First-principles data

compound  space group  experiment  theory  remark  energy of formation [eV/atom]
HfGeSeTe<sub>3</sub>  Cmc2<sub>1</sub>  -  MS1  doubtful: it includes the strain energy of another functional's geometry  -0.56
PbTi<sub>4</sub>O<sub>9</sub>  C2  -  optB88-vdW  doubtful: it includes the strain energy of another functional's geometry  -3.04
GeS  Imm2  GeS (orthorhombic, Pnma): formation enthalpy -69 kJ/mol  DFT-LDA  doubtful: it includes the strain energy of another functional's geometry  -0.30
PbHgSSe  P3m1  -  MACE-MPA-0 (machine-learned potential)  -  -0.24
Sn<sub>3</sub>Zn<sub>3</sub>Se<sub>5</sub>Te  P3m1  -  SevenNet-l3i5 (machine-learned potential)  -  -0.43
VCrFe<sub>4</sub>  F-43m  -  DFT (PBEsol)  doubtful  0.02
Li<sub>2</sub>CaAsP  I4mm  -  r2SCAN meta-GGA  -  -0.95
MnFe8Co3Ni4  P4mm  -  HSE06 hybrid DFT  doubtful: it includes the strain energy of another functional's geometry  0.04